With r2SCAN+rVV10, we obtain for tetragonal Se1 Te1 [I4/m] a daylight transmission at 10 nm thickness of 25 %.
Calculations on hexagonal tantalum diselenide [P6_3mc] with r2SCAN+rVV10 yield a daylight transmission at 10 nm thickness of 61 %.
With r2SCAN+rVV10, we obtain for orthorhombic Fr1 Pd2 Sb1 [Pmmn] a daylight transmission at 10 nm thickness of 51 %.
Calculations on hexagonal Ir3 Si2 Sr1 [P6/mmm] with r²SCAN yield a daylight transmission at 10 nm thickness of 31 %.